a-InGaZnO4 obtained at a quenching rate of 270 K ps⁻¹, O atom (bonded to 1 In and 2 Ga; 2.74 Å from the defect) at interstitial H (charge -1; as H on metal; nearest metals Ga at 1.6 Å, Ga at 2.3 Å, In at 2.5 Å, Ga at 3.0 Å and Ga at 3.2 Å) | r²SCAN (remark: such values missed their lab check; a learned potential made the glass; usually not the lowest form at this charge) | C_Q(¹⁷O): 4.08 MHz | electric field gradient asymmetry parameter: 0.32
non-crystalline SiO2 carrying 4.1 OH per nm² of surface, C atom (in a molecule with no bond to the surface; bonded to 2 H, N and C; one of 3 alike) of intact adsorbed NEt3, 0.69 nm⁻² coverage | PBEsol ΔSCF on r2SCAN+rVV10 geometries (remark: not checked against measurements; one small patch, and a learned potential made the glass; the surface is metastable, as it has a lower form; at best metastable, as a reacted form is lower) | core-level C 1s binding-energy shift (relative to C bonded to 2 H, N and C in gaseous NEt3): 0.18 eV